First-principles data

According to r²SCAN+rVV10, AuRbSe₂S in #15 has a Se–S nearest-neighbor distance of 2.27 Å, an Au–Se nearest-neighbor distance of 2.42 Å and a Rb–Se nearest-neighbor distance of 3.39 Å.

According to r²SCAN, RhVTaTi in #99 has a Ti–V nearest-neighbor distance of 2.68 Å, a Ta–V nearest-neighbor distance of 2.70 Å and a Ti–Rh nearest-neighbor distance of 2.71 Å.

At the r²SCAN+rVV10 level, ordered ZrI₂.₅Cl₀.₅ in #38 shows a Zr–Cl nearest-neighbor distance of 2.55 Å and a Zr–I nearest-neighbor distance of 2.88 Å.

At the r²SCAN level, IrTlCsF₆ in #149 shows an Ir–F nearest-neighbor distance of 1.95 Å, a Tl–F nearest-neighbor distance of 2.73 Å and a Cs–F nearest-neighbor distance of 3.03 Å.

At the r²SCAN level, PtBaSi₂ in #59 shows a Pt–Si nearest-neighbor distance of 2.47 Å and a Ba–Si nearest-neighbor distance of 3.32 Å.

According to r²SCAN+U, MnYBaO₄ in #62 has a Mn–O nearest-neighbor distance of 1.88 Å, an Y–O nearest-neighbor distance of 2.21 Å and a Ba–O nearest-neighbor distance of 2.67 Å.

According to r²SCAN, AgPt₃Ca₂Si₄ in #115 has a Pt–Si nearest-neighbor distance of 2.39 Å, an Ag–Si nearest-neighbor distance of 2.52 Å and a Ca–Si nearest-neighbor distance of 3.21 Å.

According to r²SCAN, Pd₂Y₂Si₃ in #63 has a nearest-neighbour spacing d(Si–Si) of 2.34 Å, a Pd–Si nearest-neighbor distance of 2.48 Å and an Y–Si nearest-neighbor distance of 2.93 Å.

At the r²SCAN level, BeRu₂W in #225 shows a Ru–Be nearest-neighbor distance of 2.57 Å and a W–Ru nearest-neighbor distance of 2.57 Å.

At the r²SCAN level, Y3AlN in Pm-3m shows an Y–N nearest-neighbor distance of 2.38 Å and an Y–Al nearest-neighbor distance of 3.37 Å.

At the r²SCAN level, PtLaSi in #109 shows a Pt–Si nearest-neighbor distance of 2.45 Å and a La–Pt nearest-neighbor distance of 3.19 Å.

At the r²SCAN level, GaZn₄Ag₃La₂ in #115 shows an Ag–Zn nearest-neighbor distance of 2.57 Å, a Zn–Ga nearest-neighbor distance of 2.60 Å and a La–Zn nearest-neighbor distance of 3.34 Å.

According to r²SCAN, In₁₂ScLa₃ in #123 has a nearest-neighbour spacing d(In–In) of 3.18 Å, a Sc–In nearest-neighbor distance of 3.18 Å and a La–In nearest-neighbor distance of 3.34 Å.

According to r²SCAN, RbPb2YF8 in Pmmm has an Y–F nearest-neighbor distance of 2.26 Å, a Pb–F nearest-neighbor distance of 2.40 Å and a Rb–F nearest-neighbor distance of 2.68 Å.

According to r²SCAN, Pt₆RhMo in #12 has a Mo–Pt nearest-neighbor distance of 2.72 Å, a nearest-neighbour spacing d(Pt–Pt) of 2.73 Å and a Rh–Pt nearest-neighbor distance of 2.76 Å.

According to r²SCAN, AlYH₆ in #166 has an Al–H nearest-neighbor distance of 1.71 Å and an Y–H nearest-neighbor distance of 2.29 Å.